Simulation summary

We ran HSE06-D3(BJ)//r2SCAN+rVV10 on the reaction Hf* + 2 BBr3(g) → [2 B in Hf's place, with 2 Br adsorbed]* + HfBr4(g) at a top Hf atom (originally bonded to 6 O) on bare m-HfO$_{2}$($\bar{1}$11) surface (lateral cell area of 1.31 nm²) (remark: not checked against measurements) and found that its ΔE$_{conv}$ is -5.65 eV. When the reaction IrO(MeCp)* → Ir(MeCp)* + O* on Ir(211) is calculated with harmonic transition-state theory on rev-vdW-DF2 (remark: this method missed its lab check on barriers), the log₁₀ of the forward rate constant k$_{f}$ (s⁻¹) at 200 °C is 9.0, the log₁₀ of the forward rate constant k$_{f}$ (s⁻¹) at 300 °C is 9.7, the log₁₀ of the forward rate constant k$_{f}$ (s⁻¹) at 400 °C is 10.1 and the log10 of the reverse rate coefficient in s⁻¹ per surface site at 300 °C, for unit coverages of the reacting species is 1.1. When the Ru vacancy at the coherent twin boundary on (111) in Ru (Fm-3m) is calculated with PBEsol on r2SCAN geometries (remark: not checked against measurements; the reference site may not be converged), the E$_{seg}$ at the site nearest the fault plane, negative for binding is -0.081 eV and the minimum segregation energy among sites near the fault, negative if attractive is -0.145 eV. When the gas-phase dissociation ZnCl(OiPr) → ZnCl + OiPr is calculated with B2GP-PLYP-D3(BJ)//ωB97X-D3(BJ) (remark: not checked against measurements), the ΔE$_{diss}$(0 K) is 3.65 eV. We ran rev-vdW-DF2 on RuI$_{2}$ on the Ru/Si-terminated CsCl-type RuSi(110) surface (remark: this method missed its lab check) and found that its formation energy E$_{f}$ with respect to solid ruthenium and gaseous HI and H$_{2}$ is -2.19 eV. We ran DFT (r2SCAN) on an ordered alloy with As on 1 of 8 Si sites in Si (Fd-3m) (neutral Si7As cell of symmetry P-43m, in shear on (111) along [11-2], other stresses relaxed) (remark: not checked against measurements; another distortion may set in much earlier; earlier instabilities weren't tested) and found that its ideal shear strength τ$_{max}$ (first peak of true stress vs. strain) is 7.88 GPa, its engineering shear strain at peak shear stress is 45.5 % and its relative change in ideal shear strength τ$_{max}$ vs. the pure host is -16.7 %. We ran (RPA+rSE)@PBEsol//r2SCAN+rVV10 on the reaction HCl(g) → HCl(surface, split or whole) on α-quartz SiO2(0001) with 9.7 geminal silanols per nm², after adsorbing 0.7 HCl per nm² (1.44 nm² cell) (remark: not checked against measurements) and found that its average ΔE of reaction over the coverage range from zero to the present coverage is -0.20 eV. We ran PBE0-D3(BJ) on the gas-phase reaction SiCl3F → SiCl2F + Cl and found that its reaction enthalpy at 298 K is 456.5 kJ/mol and its molar reaction entropy at 298 K, 1 bar is 151 J/(mol K). When gaseous SeO3 (name: selenium trioxide) is calculated with CCSD(T)//ωB97X-D3(BJ), the vertical ionization energy is 12.93 eV and the adiabatic electron affinity EA_ad is 3.19 eV. We ran DFT (r2SCAN) on near-interfacial V_O in an amorphous HfO$_{2}$/InGaZn$_{4}$O$_{7}$ bilayer, both layers amorphous (0.9 Å from interface 2 in a-InGaZn$_{4}$O$_{7}$, coordinated by 1 Hf, 1 In and 2 Zn) (remark: one site in one model; the glass itself may hold the carrier; a nearby site is lower; a lower state of another sort isn't counted; not converged with the cell's size; a lower structure may be missing; the same calculation in HSE06 missed its lab check) and found that its +2/+1 CTL referenced to the VBM of amorphous InGaZn$_{4}$O$_{7}$ is 0.57 eV. When an O atom (bonded to 3 Ga; 3.18 Å from the defect) at interstitial H (charge -1; as H on metal; nearest metals Ga at 1.6 Å, Ga at 2.2 Å, Ga at 2.5 Å, Ga at 2.6 Å and Ga at 3.2 Å) in non-crystalline Ga$_{2}$O$_{3}$ is calculated with DFT (r2SCAN) (remark: such values missed their lab check; a learned potential made the glass; usually not the lowest form at this charge; includes a lasting rearrangement of the glass), the NQCC C_Q for ¹⁷O is 4.07 MHz and the electric field gradient asymmetry parameter is 0.70. We ran ωB97M-V/SMD//B3LYP-D4 on the aqueous cleavage of the Si-Si bond of SiH2(OH)-SiH2OH (a cluster model of silicon) by F⁻ (3 further explicit waters, etchant at 1 mol/L, associative path) (remark: this method missed its lab check) and found that its free energy of activation ΔG$_{act}$ (25 °C, max. rise from reactants or any prior minimum) is 62.5 kJ/mol, its log10(k$_{Eyring}$/s⁻¹) per bond at 25 °C with 1 mol/L etchant is 1.8 and its dilute-limit log k at 25 °C (k = second-order Eyring rate constant per bond in M⁻¹ s⁻¹) is 1.8.